Task: estimate the r2SCAN result for monoclinic In3MgBa2 [Cm].
Answer: mean Bader charge (Ba) 1.15 e, mean Bader charge (Mg) 1.09 e and mean Bader charge (In) -1.13 e

Q: What does r²SCAN+rVV10 give for monoclinic PdTe2Se2 [C2/m]?
A: The mean Bader charge (Pd) is -0.02 e, the mean Bader charge (Te) is 0.37 e and the mean Bader charge (Se) is -0.36 e.